Computed values

| Crystal | Symmetry | System | Method | Result |
|---|---|---|---|---|
| Eu2BrF3 | P-3m1 | - | r2SCAN | density 6.67 g/cm³; energy above competing phases 40 meV/atom; cohesive energy 5.04 eV/atom |
| K$_4$O$_4$Pb | I$\bar{4}$, No. 82 | non-spin-polarized | PBE | density 3.07 g/cm³; cohesive energy 3.26 eV/atom |
| soda niter (NNaO$_3$) | - | - | r2SCAN | electronic permittivity by r2SCAN 2.21 |
| Cl$_2$Ni$_3$O$_{10}$Se$_4$ | C2/m, No. 12 | - | r2SCAN+U | volume 15 Å³/atom |
| CoF$_5$MgNa | Cm, No. 8 | - | PBE | formation energy -2.6 eV/atom |
| BiKSr | Pnma, No. 62 | - | HSE06 | computed least direct gap 1.27 eV |
| HgI$_6$Pt$_2$ | P$\bar{1}$, No. 2 | - | r2SCAN+rVV10 | volume 35 Å³/atom |
| F$_{12}$Li$_2$V$_5$ | P312, No. 149 | - | PBE | computed least direct gap 1.30 eV |
| LiN$_2$NaTh | P$\bar{3}$m1, No. 164 | - | DD-r2SCANH with spin-orbit coupling | computed band gap 3.5 eV |
| Cr$_3$Fe$_2$LiO$_8$ | R3m, No. 160 | - | r2SCAN+U | formation energy -2.1 eV/atom |
| AgLiTe | P4/nmm, No. 129 | - | HSEsol | computed band gap 1.4 eV |
| LiMnO$_4$V | Cmcm, No. 63 | gap: own, wavelength: 589, thickness: 500 | r2SCAN+U | computed height of the onset of absorption above the band gap 0.10 eV; spread of the onset of absorption between polarisations 0.03 eV; absorption coefficient at 589 nm 0.00 per μm; limiting solar efficiency of a film 500 nm thick 9.5 %; refractive index at 589 nm 2.42; birefringence at 589 nm 0.173 |
| CuLiO$_2$ | C2/m, No. 12 | - | r2SCAN | density 4.58 g/cm³; energy above competing phases 26 meV/atom; cohesive energy 4.04 eV/atom |
| KLiF2 | I-42d | - | HSE06 | computed least direct gap 8.74 eV |
| Pt$_5$RhY$_2$ | P4/mmm, No. 123 | - | PBE | volume 17 Å³/atom |
| NbSeCl | R3m | - | PBE | computed band gap 1.2 eV |